Calculated properties

KRbCoF6 (F-43m) by PBEsol+SOC (remark: doubtful: it includes the strain energy of another functional's geometry) -> energy of mixing ΔE_mix (reference states: Rb2CoF6 and K2CoF6, both in space group Fm-3m) 3.495 meV atom⁻¹
γ-GaSe (R3m), vanadium atom occupying a Ga lattice site (site 2 of 2), x_V = 7.14% by r²SCAN+rVV10 -> net spin magnetic moment per cell 2 μB, maximum atom-resolved spin moment 1.927 μB
ZrSHCl (R3m), neutral Zr vacancy, 28-atom cell by r²SCAN+D3(BJ) (remark: doubtful) -> net spin magnetic moment per cell 0.222 μB, maximum atom-resolved spin moment 0.030 μB
MgPt3O6 (Cmmm), Na atom occupying a Mg lattice site, sublattice concentration 1/6 by HSE06 (remark: doubtful: it includes the strain energy of another functional's geometry) -> substitution energy E_sub 2.8 eV
21R-SiC, Bi atom occupying a Si lattice site (site 2 of 7), x_Bi = 4.76% by rev-vdW-DF2 -> computed ε(lowest unoccupied) − ε(highest occupied) 0.000 eV
SnSi2Ge3 (P-4m2), neutral Si vacancy (site 2 of 2), supercell size: 24 atoms, reference: pure elements by r²SCAN+rVV10 (remark: doubtful: it includes the strain energy of another functional's geometry) -> E_form 1.9 eV
NbRhAu (I4mm), (110) face, thickness t = 9.5 Å by MGGAC -> E_vac − EF 4.9 eV
MgSc2Fe (P4/mmm), (110) face, thickness t = 4.4 Å by r²SCAN+SOC -> E_surf 1.2 J/m^2
Sc2NiAs (Amm2), (010) face, thickness t = 5.5 Å by BEEF-vdW (remark: doubtful: it includes the strain energy of another functional's geometry) -> E_surf 1.6 J/m^2
Ti3Rh (Cmcm), (001) face, thickness t = 8.8 Å by HSE06 -> average DOS within approximately ±0.2 eV of the Fermi level 0.658 states/eV per atom
Hf2NbAg (P4/mmm), (110) surface, 7.1 Å film by HSE06 -> E_vac − EF 4.2 eV
MgYIn (P-62m), Zn atom occupying a Mg lattice site, x_Zn = 11.1% by r²SCAN+SOC -> average DOS within approximately ±0.4 eV of the Fermi level 0.281 states/eV per atom
NbMoSe2Te2 (P-6m2), Br atom occupying a Te lattice site, sublattice concentration 1/8 by r²SCAN+rVV10 -> lattice parameter a 3.489 Å, lattice parameter c 13.29 Å, average of the 3 shortest interatomic distances from the doping site 2.600 Å, ΔV/V (per-atom volumes) -2.149 %
SrAu2Zn2 (Cmme), Ag atom occupying a Zn lattice site (4-fold site), sublattice concentration 1/12 by PBEsol -> substitution energy E_sub 0.4 eV
BaGa2B2O7 (R32) by r²SCAN -> median optical transition energy E_med 11.64 eV
AgCu2 (I4/mmm), (110) face, thickness t = 3.8 Å by vdW-DF-C09 -> computed band-gap energy 0.0 eV
In5GaSb6 (P2), neutral Sb vacancy (next to 4 In), 24-site supercell by r²SCAN -> avg. 1NN radial relaxation around the defect (+ outward, − inward) -0.271 Å, maximum host-atom displacement Δr_max 0.962 Å
LaInAl (P-6m2), neutral antisite Al on the In sublattice, supercell size: 36 atoms, reference: pure elements by r²SCAN (remark: doubtful: it includes the strain energy of another functional's geometry) -> E_form 0.1 eV
NiFe2Se4 (C2/m), (001) surface, 10.4 Å film by PBEsol -> E_surf 1.3 J/m^2
epsilon-InSe (P-6m2), sheet, 2 layers by PBEsol+D3 -> ionization potential (IP) 5.7 eV
Pt2Al3 (P-3m1) by r²SCAN+rVV10 -> average DOS within approximately ±0.4 eV of the Fermi level 0.184 states/eV per atom
Cu2I3 (Cc), Ag atom occupying a Cu lattice site (site 2 of 2), sublattice concentration 1/12 by PBEsol -> substitution energy E_sub 0.1 eV
Zr2Sn (I4/mcm), (101) face, thickness t = 4.4 Å by PBEsol -> E_vac − EF 4.0 eV
Al4Ti3C6 (R-3m), O atom occupying a C lattice site (next to 3 Al and 3 Ti), x_O = 16.7% by PBEsol+DMFT -> max. long-lived d moment (PM state) 0.138 μB, maximum instantaneous local moment of a d shell 1.563 μB
InB2P2As (P3m1), Se substituting for As, 1 in 4 by r²SCAN -> average DOS within approximately ±0.4 eV of the Fermi level 0.179 states/eV per atom
Ba3Zn2Sn3Pb (Cm) by PBEsol -> average DOS within approximately ±0.4 eV of the Fermi level 0.356 states/eV per atom, energy of mixing ΔE_mix (reference states: Ba3Zn2Sn4 and Ba3Zn2Pb4, both in space group C2/m) 6.118 meV atom⁻¹
Rb2SrSnTe4 (I-42m), (001) face, thickness t = 8.0 Å by r²SCAN+SOC (remark: doubtful: it includes the strain energy of another functional's geometry) -> E_surf 0.5 J/m^2
In2Ga2N3As (P3m1) by HSE06 (remark: doubtful: it includes the strain energy of another functional's geometry) -> formation energy per atom -0.1 eV atom⁻¹
Y2MnSnO6 (R3), neutral Sn vacancy, 40-site supercell by DD-r²SCANH -> computed widest gap in the density of states around EF 2.470 eV, computed ε(lowest unoccupied) − ε(highest occupied) 0.000 eV, net spin magnetic moment per cell 16 μB, maximum atom-resolved spin moment 4.267 μB
Ba5Ga2Bi5 (C2/m), (110) face, thickness t = 13.4 Å by r²SCAN -> E_vac − EF 3.0 eV
Ti2TaSi5Ge (P1) by PBEsol -> aggregate compressional wave velocity VP 7.382 km s⁻¹, transverse sound velocity vt of the polycrystalline aggregate 4.633 km s⁻¹, θD from the mean sound velocity 626.8 K
Pb3Sn2S4Se (I4mm) by PBEsol -> lattice parameter a 4.153 Å, lattice parameter c 29.41 Å, theoretical density 6.981 g/cm^3, ⟨dNN⟩ 2.891 Å, minimum nearest-neighbour distance 2.820 Å